Task: estimate the AM05 result for the (11-20) face of Cs5AuAs2 [R-3m, no. 166] (thickness t = 15.3 Å).
Answer: valence band maximum below the vacuum level 1.1 eV

Q: What does HSE06 hybrid DFT give for antimony substituting for selenium (Sb_Se) in Rb2Cd2OSe2 [C2/m, no. 12] (on 1 of 8 sublattice sites) (remark: doubtful: the run may have ended in a false, metastable or unconverged electronic or spin state)?
A: The theoretical largest energy gap near the Fermi level is 1.568 eV, the theoretical E_LUMO − E_HOMO is 0.000 eV, the cell spin magnetic moment is 0.000 μ_B and the max. atomic spin moment m_s is 0.000 μ_B.